CoRuSi4 [#123] by DFT (LDA) (remark: doubtful: the cell and its end members may not have kept one structure) => enthalpy of mixing ΔH_mix from the Fm-3m end members CoSi2 and RuSi2 -14.37 meV/atom